P63mc CdSe(10-10) on Ibam SiS2(110) was studied in r2SCAN+rVV10, where its work of separation equals 0.15 J/m2, its minimum interfacial distance equals 3.21 Å and its interface dipole Δ equals 0.22 eV. Within r2SCAN+rVV10, hexagonal silicon nitride (10-10) covered by tetragonal cobalt(II) fluoride (100) is found to have a work of separation of 2.29 J/m2, a minimum interfacial distance of 1.57 Å and an interface dipole Δ of 0.81 eV. Within r2SCAN+rVV10, the tantalum pentoxide (111) (B-type pentoxide type)/palladium (001) interface (remark: this method failed a lab check: a work of adhesion's change between two substrates) is found to have a work of separation of 1.14 J/m2, a min(W_sep, 2γ_metal) of 1.14 J/m2 and a contact angle θ of 117 degrees. Within r2SCAN+rVV10, tetragonal InGaSb2 (112) [zincblende (110)] covered by tetragonal silver indium telluride (110), fit 2 is found to have a work of separation of 0.94 J/m2, a minimum distance across the interface of 2.67 Å and an interface dipole Δ of 0.16 eV. Within r2SCAN+rVV10, silica (001) (I-42d) covered by tetragonal diplatinum silicide (101) (remark: this method failed a lab check: work of separation) is found to have a work of separation of 1.60 J/m2. rhombohedral Bi4Te3 (10-11) covered by monoclinic neodymium disulfide (100) was studied in r2SCAN+rVV10, where its work of separation equals 0.37 J/m2, its minimum interfacial distance equals 2.96 Å and its interface dipole Δ equals 0.41 eV. Within r2SCAN+rVV10, cubic cesium tellurium bromide (111) covered by rhombohedral nickel bromide (0001) is found to have a work of separation of 0.19 J/m2, a minimum interfacial distance of 3.64 Å and an interface dipole Δ of -0.02 eV. Within r2SCAN+rVV10, tetragonal Ag2BaGeS4 (001) covered by hexagonal cadmium selenide (10-10) is found to have a work of separation of 0.50 J/m2, a minimum interfacial distance of 2.66 Å and an interface dipole Δ of 0.50 eV.